Compound & Case & Method & Remark & Total energy difference with respect to the Pca2_1 ferroelectric film [meV per formula unit] \\
\hline
polar orthorhombic Hf$_{0.5}$Zr$_{0.5}$O$_2$ with Sn substituting for 6.25% of the cations & epitaxially strained to the (001) plane of the polar phase at -2% biaxial strain, in its own lowest-energy orientation, single Hf$_{15}$Zr$_{15}$Sn$_2$O$_{64}$ SQS & PBEsol & not checked against measurements & -21.2 \\
HfO$_2$ with the monoclinic P21/c structure, Er acceptors on 6.25% of the cation sublattice, O-site vacancies (1.56%) providing charge compensation & epitaxially strained to the (111) plane of the polar phase at 0% biaxial strain, in its own lowest-energy orientation, single Hf$_{30}$Er$_2$O$_{63}$ SQS & PBEsol & not checked against measurements; the monoclinic phase is strongly distorted & 33.1 \\
Ba-doped polar orthorhombic Hf$_{0.5}$Zr$_{0.5}$O$_2$ (Pca2₁) with Ba on 3.12% of cation sites and charge-compensating vacancies on 1.56% of O sites & epitaxially strained to the (111) plane of the polar phase at -3% biaxial strain, in its own lowest-energy orientation, single Zr$_{16}$Hf$_{15}$BaO$_{63}$ SQS & LDA & not checked against measurements & 0.0 \\
antipolar Pbca phase of ZrO$_2$ with Nd substituted on 6.25% of the cation sites and 1.56% of the O sites vacant for charge compensation & epitaxially strained to the (111) plane of the polar phase at 0% biaxial strain, in its own lowest-energy orientation, single Zr$_{30}$Nd$_2$O$_{63}$ SQS & LDA & not checked against measurements & -7.4 \\
antipolar Pbca phase of HfO$_2$ with Sc substituted on 6.25% of the cation sites and 1.56% of the O sites vacant for charge compensation & epitaxially strained to the (111) plane of the polar phase at -3% biaxial strain, in its own lowest-energy orientation, single Hf$_{30}$Sc$_2$O$_{63}$ SQS & HSE06 on r2SCAN+rVV10 geometries & not checked against measurements & -25.7 \\
Hf$_{0.5}$Zr$_{0.5}$O$_2$ in the tetragonal P42/nmc structure with Mg replacing 6.25% of the cations, charge-balanced by vacancies on 3.12% of the O sites & epitaxially strained to the (111) plane of the polar phase at -2% biaxial strain, in its own lowest-energy orientation, single Hf$_{15}$Zr$_{15}$Mg$_2$O$_{62}$ SQS & HSE06 on r2SCAN+rVV10 geometries & the same calculation in r2SCAN+rVV10 missed its lab check; the tetragonal cell is distorted, and is tetragonal only on average & -18.2 \\
monoclinic P21/c ZrO$_2$ doped with 12.5% Ti on the cation sites & epitaxially strained to the (001) plane of the polar phase at +2% biaxial strain, in its own lowest-energy orientation, single Zr$_{28}$Ti$_4$O$_{64}$ SQS & LDA & not checked against measurements & -70.3 \\
antipolar orthorhombic (Pbca) ZrO2 with uncompensated vacancies on 1.56% of the O sites & clamped to the polar phase's (111) plane at +2% biaxial strain, in its own lowest orientation, Zr32O63 cell & r2SCAN+rVV10 & not checked against measurements & -4.3 \\
Ca-doped polar orthorhombic HfO$_2$ (Pca2₁) with Ca on 6.25% of cation sites and charge-compensating vacancies on 3.12% of O sites & epitaxially strained to the (111) plane of the polar phase at -2% biaxial strain, in its own lowest-energy orientation, single Hf$_{30}$Ca$_2$O$_{62}$ SQS & LDA & not checked against measurements & 0.0 \\
charge-compensated Y-doped HfO$_2$, space group Pbcn (No. 60), 6.25% cation-site doping, 1.56% of O sites vacant & epitaxially strained to the (111) plane of the polar phase at +3% biaxial strain, in its own lowest-energy orientation, single Hf$_{30}$Y$_2$O$_{63}$ SQS & r2SCAN & not checked against measurements & 15.7 \\
monoclinic (P21/c) HfO2 with Ce on 12.5% of the cation sites & clamped to the polar phase's (001) plane at +2% biaxial strain, in its own lowest orientation, one quasi-random Hf28Ce4O64 cell & r2SCAN+rVV10 & not checked against measurements & -47.4 \\
antipolar orthorhombic (Pbca) HfO2 with Y on 12.5% of the cation sites and compensating vacancies on 3.12% of the O sites & clamped to the polar phase's (111) plane at -2% biaxial strain, in its own lowest orientation, one quasi-random Hf28Y4O62 cell & LDA & not checked against measurements & 4.1 \\
antipolar Pbca phase of ZrO$_2$ with Sr substituted on 6.25% of the cation sites and 3.12% of the O sites vacant for charge compensation & epitaxially strained to the (001) plane of the polar phase at 0% biaxial strain, in its own lowest-energy orientation, single Zr$_{30}$Sr$_2$O$_{62}$ SQS & HSE06 on r2SCAN+rVV10 geometries & not checked against measurements & -19.6 \\
HfO$_2$ in the polar orthorhombic (Pca2₁) phase with anion-site N (3.12%) and compensating vacancies on 1.56% of the O sites & lattice-matched to the (111) plane of the polar phase at -2% biaxial strain, in its own lowest-energy orientation, Hf$_{32}$O$_{61}$N$_2$ supercell & HSE06 on r2SCAN+rVV10 geometries & not checked against measurements & -0.3 \\
Hf$_{0.5}$Zr$_{0.5}$O$_2$ in the tetragonal P42/nmc structure with Be replacing 3.12% of the cations, charge-balanced by vacancies on 1.56% of the O sites & epitaxially strained to the (111) plane of the polar phase at 0% biaxial strain, in its own lowest-energy orientation, single Zr$_{16}$Hf$_{15}$BeO$_{63}$ SQS & r2SCAN+rVV10 & this method missed its lab check & 21.1 \\
antipolar Pbca-Hf$_{0.5}$Zr$_{0.5}$O$_2$ with 12.5% of the host cations replaced by cerium & epitaxially strained to the (111) plane of the polar phase at -2% biaxial strain, in its own lowest-energy orientation, single Hf$_{14}$Zr$_{14}$Ce$_4$O$_{64}$ SQS & r2SCAN+rVV10 & not checked against measurements & -11.9 \\